DFT results

Within PBE, m-lithium zirconate (+3% biaxial strain in the (001) plane, other dimensions held) is found to have an electron band mass of 0.82 mₑ.
monoclinic VPtTe$_{4}$ (space group No. 10) (+1.5% uniaxial strain along [001]) was studied in PBE+D3(BJ), where its cell parameter a equals 5.619 Å, its b lattice parameter equals 3.807 Å, its lattice parameter c equals 6.951 Å, its theoretical density equals 8.451 g/cm³, its ⟨d$_{NN}$⟩ equals 2.696 Å and its minimum first-shell distance around Te equals 2.679 Å.
trigonal In$_{3}$P$_{2}$As (space group No. 156) (+2% biaxial strain in the (0001) plane) was studied in r2SCAN, where its calculated band gap equals 0.77 eV.
monoclinic Hf$_{3}$ZrN$_{4}$ (space group No. 12) (-3% biaxial strain in the (010) plane) was studied in MACE-MPA-0 (machine-learned potential), where its average volume per atom equals 11.4 Å^3/atom.
Hf2BaSrO6 (space group P4/mmm, #123) was studied in PBE (remark: doubtful), where its E$_{f}$ equals -3.39 eV atom⁻¹.
A 2D sheet of molybdenum diselenide (MoSe$_{2}$) (+1.2% uniaxial strain in its plane, at right angles to a shortest lattice vector) was studied in LDA, where its hole conductivity effective mass (directional harmonic mean) equals 0.623 mₑ, its ΔE vs. the undeformed cell equals 1.559 meV per atom and its in-plane uniaxial stress (+ tensile, − compressive) equals 1.348 N/m.
Within MACE-MPA-0 (machine-learned potential), cubic Ta$_{3}$WC$_{4}$ (space group No. 221) is found to have a polycrystalline longitudinal sound velocity of 6.677 km/s, a transverse elastic wave velocity in the polycrystal of 3.624 km/s and a Debye temperature Θ$_{D}$ from the average sound velocity of 541.7 K.
hexagonal LaInGa (space group No. 187) (+0.75% biaxial strain in the (10-10) plane) was studied in PET-OMat-S (machine-learned potential), where its ΔE vs. the undeformed cell equals 0.936 meV per atom and its mean in-plane stress (negative in compression) equals 0.737 GPa.